Calculated properties

With DFT (PBE), we obtain for PbHgSeTe (P3m1, #156) a volume per atom of 39.2 A^3/atom.
Calculations on CuAsO (Pnma, #62) with SevenNet-l3i5 (machine-learned potential) (remark: without LO-TO splitting) yield a maximum zone-center phonon frequency (no LO-TO splitting) of 579 cm⁻¹.
Calculations on Al₄NSb₃ (Cmmm, #65) with PW91 yield a calculated energy gap of 0.00 eV.
With r2SCAN meta-GGA, we obtain for ordered Si₀.₅Sn₀.₅ (Imm2, #44) a volume per atom of 27.2 A^3/atom.